Simulation summary

formula & space group & system & method & remark & result \\
\hline
Ga$_{2}$Al$_{2}$PAs$_{2}$Sb & P1 & - & r2SCAN & - & formation enthalpy -0.46 eV atom⁻¹ \\
HfCrAs$_{2}$ & P$\bar{3}$m1 & - & r2SCAN & - & formation enthalpy -0.79 eV atom⁻¹ \\
Fe$_{3}$SnGe$_{2}$ & P6/mmm & - & HISS & - & electronic DOS in a window of about ±0.2 eV centered on the Fermi energy 0.261 states/eV per atom; electron spin polarization in an energy window around E$_{F}$ 5.30 %; maximum local spin moment 2.959 Bohr magnetons \\
Ti$_{2}$Si & P4/nmm & - & r2SCAN & - & atomic volume 15.7 Å³/atom \\
LuNbS4 (lutetium niobium sulfide) & C2/c & - & PBEsol & - & arithmetic mean of the Voigt and Reuss shear moduli 36.27 GPa; polycrystalline Young's modulus (Hill) 95.09 GPa; VRH Poisson's ratio 0.311; polycrystalline longitudinal sound velocity 4.930 km s⁻¹; aggregate shear-wave velocity V$_{S}$ 2.583 km s⁻¹; Debye temperature (elastic) 316.0 K \\
ZnO & - & biaxial ε$_{∥}$ = +1.6%, (11$\bar{2}$0) plane & PBEsol & - & lowest ω$_{opt}$(Γ) (< 0 if imaginary) 87.07 cm⁻¹ \\
CaPdGa2Si & Imm2 & - & PET-OMat-S (machine-learned potential) & without LO-TO splitting & highest phonon wavenumber at q = 0 (without LO–TO splitting) 333 cm⁻¹ \\
CuMo$_{4}$ & I4/m & - & r2SCAN & - & calculated band-gap energy 0.00 eV \\
AlGa$_{2}$BAs$_{4}$ & P$\bar{4}$2m & - & LDA & - & calculated band-gap energy 0.59 eV \\
Re$_{2}$SSe$_{3}$ & P$\bar{3}$m1 & - & r²SCAN+rVV10 & - & ρ$_{calc}$ 9.165 g/cm3; average nearest-neighbor distance 2.479 angstrom; a-axis lattice constant 6.307 angstrom; lattice parameter c 6.746 angstrom; average of the 6 shortest interatomic distances from the Re site 2.502 angstrom \\
In$_{2}$AsSb & P3m1 & - & PBEsol & - & elastic stiffness coefficient c$_{44}$ 18.03 GPa; VRH Poisson's ratio 0.303; calculated Vickers hardness (empirical relation) 3.263 GPa; polycrystalline longitudinal sound velocity 3.686 km s⁻¹; aggregate shear-wave velocity V$_{S}$ 1.958 km s⁻¹; Debye temperature (elastic) 206.5 K \\
AuIr$_{3}$ & Cmmm & - & r²SCAN+SOC & - & atomic volume 14.9 Å³/atom \\
Sn$_{8}$PtIn$_{3}$ & Pm$\bar{3}$m & - & r2SCAN & doubtful & electronic DOS in a window of about ±0.4 eV centered on the Fermi energy 0.367 states/eV per atom \\
In$_{2}$ScRbCl$_{6}$ & R3 & - & HSE06 & without LO-TO splitting & highest phonon wavenumber at q = 0 (without LO–TO splitting) 274 cm⁻¹ \\
Ga$_{3}$In$_{4}$P$_{2}$As$_{5}$ & R3m & - & PBEsol & - & elastic stiffness coefficient c$_{44}$ 29.02 GPa; VRH Poisson's ratio 0.279; calculated Vickers hardness (empirical relation) 4.869 GPa; polycrystalline longitudinal sound velocity 4.484 km s⁻¹; aggregate shear-wave velocity V$_{S}$ 2.481 km s⁻¹; Debye temperature (elastic) 281.4 K \\
SnRh$_{3}$CaGe & P$\bar{6}$m2 & - & r²SCAN+D3(BJ)+SOC & doubtful & electronic DOS in a window of about ±0.4 eV centered on the Fermi energy 0.451 states/eV per atom \\